{"formula": "CoIrZr2", "sg": "R-3m", "case": "+2.25% shear strain between [110] and [001]", "xc": "MACE-MPA-0 (machine-learned potential)", "strain energy [meV atom⁻¹]": 1.184, "shear stress [GPa]": 0.971}
{"formula": "VTi2ZrC4", "sg": "C2/m", "case": "-3.6% biaxial strain in the (001) plane, other dimensions held", "xc": "DFT-LDA", "strain energy [meV atom⁻¹]": 62.98, "average in-plane stress (σ_xx + σ_yy)/2 (tensile > 0) [GPa]": -30.05}